With rVV10, we obtain for C4H20B4Cl2N2O6 [P-1] (+1.6% uniaxial strain along [010]) (remark: doubtful) a hole conductivity effective mass (directional harmonic mean) of 6.023 m₀.
With r2SCAN, we obtain for AsInS4 [I-4] a hole conductivity effective mass (directional harmonic mean) of 0.972 m₀, a VRH shear modulus G of 11.06 GPa, a Young's modulus (Voigt–Reuss–Hill average) of 27.85 GPa, an elastic stiffness c11 of 32.27 GPa and an elastic stiffness c12 of 4.43 GPa.